Computed values

CsAcSiO4 (Pnma) was studied in r²SCAN, where its net magnetization equals 0.0 μ_B/atom.

Within r²SCAN, KMgZrF7 (Cmcm) is found to have a cell volume per atom of 14 Å³ per atom.